Formula, Case, Theory, Remark, Desorption energy (E_des) of the etch product [eV]
bare rutile TiO2(110), "reaction Ti(tfac)4* + 4 H* (on O) → Ti vacancy holding 4 H + Ti(tfac)4(g) (tfac = trifluoroacetylacetonate) at a top Ti atom (originally bonded to 5 O), 1.15 nm² cell", ωB97M-V//r²SCAN+rVV10, not checked against measurements; crowded by its periodic images; sensitive to the slab's thickness, 3.29